Calculated properties

Compound	Space group	Method	Result
monoclinic C4H6I2S3	P2_1/c	r2SCAN+rVV10	C 2p orbital occupancy per atom 3.2; H 1s orbital occupancy per atom 0.7; occupied H 1s band center relative to the valence band maximum -5.64 eV; S 3p orbital occupancy per atom 4.0; I 5p orbital occupancy per atom 5.1; occupied I 5p band center relative to the valence band maximum -1.41 eV
Ca8Zn2Ga	C2/m	r2SCAN	Zn 3d orbital occupancy per atom 10; occupied Zn 3d band center relative to the Fermi level -6.96 eV; Ga 4s orbital occupancy per atom 1.7; occupied Ga 4s band center relative to the Fermi level -5.66 eV; Ga 4p orbital occupancy per atom 3.8; occupied Ga 4p band center relative to the Fermi level -1.10 eV